Task: estimate the HSE06 result for Lu$_2$Hf$_2$O$_7$ (lutetium hafnate) in C2/m.
Answer: calculated minimum direct band gap 5.98 eV, calculated E$_g$ (with SOC) 5.75 eV and calculated smallest direct gap including spin–orbit coupling (SOC) 5.94 eV

Q: What does HSE06 give for O$_7$SbY$_3$ in P$\bar{1}$?
A: The calculated minimum direct band gap is 5.11 eV, the calculated E$_g$ (with SOC) is 5.06 eV and the calculated smallest direct gap including spin–orbit coupling (SOC) is 5.11 eV.

Q: What does HSE06 give for Ag$_2$AsCuO$_4$ in P1?
A: The calculated minimum direct band gap is 1.69 eV and the calculated E$_g$ (with SOC) is 1.08 eV.

Q: What does HSE06 give for Cl$_5$Rb$_2$Ru in P4/mmm?
A: The calculated minimum direct band gap is 1.82 eV.

Task: estimate the HSE06 result for AmCsS$_4$ in P4/nbm.
Answer: calculated minimum direct band gap 1.47 eV

Task: estimate the HSE06 result for AcBrS in P2$_1$/c.
Answer: calculated minimum direct band gap 4.21 eV, calculated E$_g$ (with SOC) 4.13 eV and calculated smallest direct gap including spin–orbit coupling (SOC) 4.18 eV

Task: estimate the HSE06 result for BrClLiNa in P6$_3$mc.
Answer: calculated minimum direct band gap 6.25 eV, calculated E$_g$ (with SOC) 6.12 eV and calculated smallest direct gap including spin–orbit coupling (SOC) 6.12 eV

Task: estimate the r²SCAN+U result for Ca$_6$MnO$_8$ in Fm$\bar{3}$m.
Answer: calculated minimum direct band gap 2.63 eV

Task: estimate the HSE06 result for Be$_8$O$_{11}$Rb$_6$ in P$\bar{1}$.
Answer: calculated minimum direct band gap 4.47 eV and calculated E$_g$ (with SOC) 4.41 eV

Task: estimate the r²SCAN+rVV10 result for B1 calcium polonide.
Answer: calculated minimum direct band gap 2.49 eV and calculated E$_g$ (with SOC) 0.94 eV

Q: What does HSE06 give for CoF$_6$Na in R$\bar{3}$m?
A: The calculated minimum direct band gap is 2.77 eV.

Q: What does HSE06 give for F$_6$KTlZr in P$\bar{3}$1c?
A: The calculated minimum direct band gap is 6.05 eV, the calculated E$_g$ (with SOC) is 5.84 eV and the calculated smallest direct gap including spin–orbit coupling (SOC) is 5.84 eV.

Q: What does GW (G₀W₀@r²SCAN) give for Hg$_2$SO$_4$ (mercurous sulfate) in P2/c?
A: The calculated minimum direct band gap is 4.96 eV, the quasi-particle pole strength at the valence band top is 0.80, the quasiparticle renormalization factor Z at the CBM is 0.83, the calculated E$_g$ (with SOC) is 3.98 eV and the calculated smallest direct gap including spin–orbit coupling (SOC) is 4.95 eV.

Q: What does r²SCAN+rVV10 give for La2GeTe in R3m?
A: The calculated minimum direct band gap is 0.15 eV and the calculated E$_g$ (with SOC) is 0.14 eV.

Task: estimate the HSE06 result for CoGa$_2$Se$_4$ in I$\bar{4}$.
Answer: calculated minimum direct band gap 2.73 eV

Task: estimate the HSE06 result for RbNaCd2Br6 in R3.
Answer: calculated minimum direct band gap 2.87 eV and calculated E$_g$ (with SOC) 2.76 eV

Task: estimate the HSE06 result for Be$_5$Se$_2$Te$_3$ in I$\bar{4}$m2.
Answer: calculated minimum direct band gap 2.70 eV, calculated E$_g$ (with SOC) 2.36 eV and calculated smallest direct gap including spin–orbit coupling (SOC) 2.41 eV

Task: estimate the HSE06 result for Sr4CaTe5 in I4/mmm.
Answer: calculated minimum direct band gap 2.46 eV, calculated E$_g$ (with SOC) 2.09 eV and calculated smallest direct gap including spin–orbit coupling (SOC) 2.16 eV

Task: estimate the HSE06 result for AsRuTe in P2$_1$.
Answer: calculated minimum direct band gap 1.62 eV, calculated E$_g$ (with SOC) 1.48 eV and calculated smallest direct gap including spin–orbit coupling (SOC) 1.60 eV

Task: estimate the HSE06 result for Cs$_2$S$_3$Sn in C2/m.
Answer: calculated minimum direct band gap 3.51 eV, calculated E$_g$ (with SOC) 3.51 eV and calculated smallest direct gap including spin–orbit coupling (SOC) 3.51 eV

Q: What does r²SCAN+U give for Ag2NiMnO4 in P2/m?
A: The calculated minimum direct band gap is 0.57 eV.

Q: What does HSE06 give for CdCsP in P4/nmm?
A: The calculated minimum direct band gap is 1.13 eV and the calculated E$_g$ (with SOC) is 1.04 eV.

Q: What does HSE06 give for RuSbAs in Pmn21?
A: The calculated minimum direct band gap is 0.97 eV, the calculated E$_g$ (with SOC) is 0.58 eV and the calculated smallest direct gap including spin–orbit coupling (SOC) is 0.87 eV.

Task: estimate the HSE06 result for Cl$_4$CsInK$_2$ in P2/m.
Answer: calculated minimum direct band gap 4.39 eV and calculated E$_g$ (with SOC) 4.24 eV